formula & space group & case & method & remark & result \\
\hline
Sc$_2$Ga$_2$Al & P4/mbm, No. 127 & neutral Al antisite on the Sc site, 30-atom cell, from the pure elements & r²SCAN+SOC & doubtful: it includes the strain energy of another functional's geometry & defect formation energy 2.11 eV \\
V2GaC & P63/mmc & - & SCAN+rVV10 & - & density of states within about 0.4 eV of the Fermi level 0.557 states/eV per atom \\
Zr3Ni4Ge2Si2 & C2/m & neutral Ni-on-Ge antisite, 33-atom cell, from the pure elements & DFT-r2SCAN & - & defect formation energy 1.51 eV \\
Pt$_2$NiSi$_4$ & R$\bar{3}$m, No. 166 & neutral Si vacancy defect (9-fold site), 28-atom cell, from the pure elements & BEEF-vdW & - & defect formation energy 1.42 eV \\
VWPd$_4$ & P4/mmm, No. 123 & (1 1 0) surface plane, 3.9 Å film & DFT-r2SCAN & - & work function 4.55 eV \\
Ti$_4$C$_2$AsP & P$\bar{6}$m2, No. 187 & neutral Ti vacancy defect (site 2 of 2), 32-atom cell & DFT-HSE06 & - & density of states within about 0.4 eV of the Fermi level 0.378 states/eV per atom \\
Zn$_3$In$_2$Ge$_3$N$_8$ & Pm, No. 6 & neutral N vacancy defect (site 2 of 8), 32-atom cell & DFT (LDA) & doubtful & net spin moment of the cell 0.176 μB; largest spin moment on one atom 0.036 μB \\
Nb2Sb12Te21 & R-3 & far pair & PET-OMat-S (machine-learned potential) & doubtful: it includes the strain energy of another functional's geometry & interaction energy of the pair (negative for attraction) 0.154 eV \\
Zn3S2Te & P3m1 & - & HISS & - & theoretical widest gap near the Fermi level 1.629 eV; theoretical gap between filled and empty levels 1.629 eV \\
LiAgAl$_2$S$_4$ & I$\bar{4}$, No. 82 & - & DFT-r2SCAN & - & lattice constant a 5.652 Å; lattice constant c 10.28 Å \\
Al4P2AsSb & Amm2 & Se substituting for As, 1 in 6 & DFT-r2SCAN & - & lattice constant a 4.026 Å; lattice constant b 8.052 Å; lattice constant c 11.44 Å; mean distance from the doped site to its 4 nearest neighbours 2.574 Å; change in volume per atom 0.022 % \\
Pd$_2$NiZn & P4/mmm, No. 123 & - & DFT-PBEsol & - & density of states within about 0.4 eV of the Fermi level 1.000 states/eV per atom \\